First-principles data

an SnS-type monolayer of SnTe, at +2% strain along the armchair axis with the other axis held, relaxed from a polar start / GGA-PBEsol (remark: not checked against measurements) / in-plane lattice constant along armchair: 4.563 Å / lattice parameter in the zigzag direction: 4.473 Å / out-of-plane distance Δz between the two surface atomic planes: 3.11 Å / off-center displacement of the metal ions along the armchair axis: 0.108 Å / in-plane 2D polarization: 119 pC/m / effective charge per metal atom averaged over the polar displacement: 7.0 e
single layer of SnS-type GeS, biaxial strain: +4%, starting geometry for relaxation: polar / LDA (remark: not checked against measurements) / in-plane lattice constant along armchair: 4.123 Å / lattice parameter in the zigzag direction: 3.864 Å / out-of-plane distance Δz between the two surface atomic planes: 2.41 Å / off-center displacement of the metal ions along the armchair axis: 0.440 Å / in-plane 2D polarization: 375 pC/m / effective charge per metal atom averaged over the polar displacement: 4.2 e
single layer of SnS-type GeSe, biaxial strain: -4%, starting geometry for relaxation: polar / r2SCAN+rVV10 (remark: not checked against measurements) / in-plane lattice constant along armchair: 4.431 Å / lattice parameter in the zigzag direction: 3.621 Å / out-of-plane distance Δz between the two surface atomic planes: 2.57 Å / off-center displacement of the metal ions along the armchair axis: 0.462 Å / in-plane 2D stress along armchair (negative if compressive): -2.04 N/m / zigzag 2D stress σ_zig (positive = tensile): -3.54 N/m
single layer of SnS-type SnS, biaxial strain: +2%, starting geometry for relaxation: polar / GGA-PBEsol (remark: not checked against measurements) / in-plane lattice constant along armchair: 4.170 Å / lattice parameter in the zigzag direction: 4.126 Å / out-of-plane distance Δz between the two surface atomic planes: 2.77 Å / off-center displacement of the metal ions along the armchair axis: 0.249 Å / in-plane 2D polarization: 210 pC/m / effective charge per metal atom averaged over the polar displacement: 4.5 e
single layer of SnS-type SnSe, biaxial strain: +2%, starting geometry for relaxation: polar / LDA (remark: not checked against measurements) / in-plane lattice constant along armchair: 4.281 Å / lattice parameter in the zigzag direction: 4.282 Å / out-of-plane distance Δz between the two surface atomic planes: 2.68 Å / off-center displacement of the metal ions along the armchair axis: 0.182 Å / in-plane 2D polarization: 166 pC/m / effective charge per metal atom averaged over the polar displacement: 5.2 e